DFT results

With r²SCAN+rVV10, we obtain for ordered GeSe₀.₈S₀.₂ (Pnma) an E_form of -0.20 eV atom⁻¹. Calculations on a (11-20)-oriented surface of Nb-Fe compound Nb₂Fe (P-3m1) with r2SCAN yield a work function φ of 4.37 eV. With r²SCAN+U, we obtain for the lanthanum cobalt indium oxide LaCoInO₅ (P2₁/c) a total magnetic moment per atom of 0.03 Bohr magnetons per atom. With r²SCAN+U+rVV10, we obtain for Mn₃Si₂O₉ (Cm) a ρ of 3.82 g/cc and an energy relative to competing phases of 80 meV/atom. With r2SCAN, we obtain for In2AlO4 (R-3m) a mean atomic volume of 12.1 Å^3/atom. Calculations on the Fe-Sn compound FeSn₄ (P4/mmm) with r2SCAN yield a compression modulus of 60 GPa. Calculations on Ag2ZnSb (P4/nmm) with r²SCAN+rVV10 yield an E_form of 0.13 eV atom⁻¹. Calculations on the chromium vanadium telluride CrVTe₄ (P2₁/c) with r²SCAN+rVV10 yield a ρ of 6.66 g/cc, an energy relative to competing phases of 17 meV/atom and a cohesive energy per atom of 3.56 eV atom⁻¹. Calculations on Ac₄Ni₄Hf₃Sn₄F₈ (P-3m1) with HSE06 yield a calculated bandgap energy of 0.00 eV. Calculations on the Hf-Fe-Cu-Sn compound Hf₃Fe₂CuSn₃ (P-62m) with r2SCAN yield a modulus of rigidity of 66 GPa and an E-modulus of 169 GPa. With r2SCAN, we obtain for the tungsten iron cobalt phosphide WFe₂CoP₂ (Pmn2₁) a self-consistent anisotropy field Ba at the r2SCAN level of 8.2 T, a dimensionless magnetic hardness calculated self-consistently with r²SCAN of 2.27, a self-consistent r2SCAN energy-product limit of 128 kJ/m³ and a magnetization μ_0M (r2SCAN) of 0.80 T. Calculations on the Fe-Be-Al compound Fe₉BeAl₁₇ (I4mm) with r2SCAN yield a compression modulus of 122 GPa. Calculations on the Ni-Pd-Cu compound Ni₄Pd₄Cu (I4/mmm) with r2SCAN yield an E_form of 0.00 eV atom⁻¹. Calculations on the Mn-Fe-Ga compound Mn₄Fe₂Ga₃ (P-3m1) with r2SCAN yield a mean atomic volume of 13.6 Å^3/atom. With r2SCAN, we obtain for Cu2ScAlO4 (P312) a total magnetic moment per atom of 0.00 Bohr magnetons per atom. Calculations on the francium indium telluride Fr₅InTe₄ (C2) with HSE06 yield a calculated direct band gap of 2.04 eV. With r2SCAN, we obtain for the lithium magnesium beryllium phosphide Li₃MgBe₂P₃ (I4mm) an E_form of -0.68 eV atom⁻¹. Calculations on Al3TiO5N (P1) with r2SCAN yield a modulus of rigidity of 134 GPa and an E-modulus of 339 GPa. Calculations on the lanthanum niobium fluoride LaNbF₇ (P2₁) with r²SCAN+rVV10 yield a ρ of 4.09 g/cc, an energy relative to competing phases of 47 meV/atom and a cohesive energy per atom of 5.71 eV atom⁻¹. With r²SCAN+U, we obtain for AlGeTaO₆ (P-31c) a mean atomic volume of 9.7 Å^3/atom. With r2SCAN, we obtain for the zinc scandium oxide ZnScO (R-3) a ρ of 5.02 g/cc, an energy relative to competing phases of 75 meV/atom, a cohesive energy per atom of 5.01 eV atom⁻¹ and a density of states at the Fermi energy of 0.24 per eV per atom. With r²SCAN+rVV10, we obtain for the strontium yttrium zinc oxide SrY₂ZnO₅ (P4/ncc) a calculated direct band gap of 3.98 eV. Calculations on CaZn2CoTe4 (R-3m) with r2SCAN (remark: the magnetic order is undecided) yield a total magnetic moment per atom of 0.00 Bohr magnetons per atom. Calculations on Zn₄CO (P1) with r2SCAN yield an E_form of -0.44 eV atom⁻¹.